InRhF6 (R-3); HSE06; elastic stiffness coefficient c13: 29.20 GPa; elastic stiffness coefficient c33: 83.19 GPa; elastic stiffness coefficient c44: 48.18 GPa; Hill-averaged Poisson ratio: 0.139; longitudinal wave speed c_L in a polycrystal: 3.666 km/s; S-wave velocity of the polycrystalline material: 2.374 km/s
Rb2AgIrCl6 (P-3m1); r2SCAN; volume: 28.6 Å³/atom
Al3SbTe2 (C2/m); r2SCAN; density of states within about 0.4 eV of the Fermi energy: 0.272 states/eV per atom
MgCdSi2As4 (I-4); LDA; theoretical bandgap: 1.14 eV